DFT results

Q: What does r²SCAN+rVV10 give for a shorted capacitor of polar (Pca21) Hf0.5Zr0.5O2 (111) between Ru(0001) electrodes (6 cation planes thick, ordered alloy, hcp Ru strained to fit the film, abrupt single-domain model, polarization counted from cubic fluorite, with Mo in place of all the outermost cations and 1 O added for each outermost cation at its top interface, polarized toward the top interface) (remark: not checked against measurements; the film became distorted at an interface)?
A: The out-of-plane zero-field polarization of the structure in the film's middle (counted from cubic fluorite) is 42.1 μC/cm², the out-of-plane strain in the film's middle (relative to the bulk at the same in-plane lattice) is -0.9 % and the mean out-of-plane polar cation-anion offset in the bulk is 0.17 Å.

Task: estimate the r2SCAN result for a Mg-vacancy complex in cubic carbon [Fd-3m] (μ_tot(q = -1) = 3 μB, μ_tot(q = -2) = 2 μB) (remark: the spin is unsure; such values missed their lab check).
Answer: emission width at 0 K (electron capture at charge -1) 0.20 eV

Q: What does r2SCAN give for a Ga vacancy defect neighboring an In-on-Ga substitution in wurtzite gallium nitride (μ_tot(q = +1) = 2 μB, μ_tot(q = 0) = 3 μB) (remark: the same atoms are lower as another defect; may be a broken-symmetry spin state; the spin is unsure)?
A: The mass-weighted displacement ΔQ between the charge states (+1/0) is 1.25 amu^½ Å and the largest displacement of an atom between the charge states (+1/0) is 0.09 Å.

Q: What does r2SCAN give for an O atom (bonded to 3 In and 1 Ga; 2.70 Å from the defect) at interstitial H (charge -1; as H on metal; nearest metals Ga at 1.7 Å, In at 1.9 Å, In at 2.4 Å, Ga at 2.9 Å and Ga at 3.4 Å) in amorphous InGaO_x (In/Ga = 1/2) (remark: such values missed their lab check; a learned potential made the glass; usually not the lowest form at this charge)?
A: The quadrupole coupling C_Q of ¹⁷O is -2.10 MHz and the field-gradient asymmetry η is 0.80.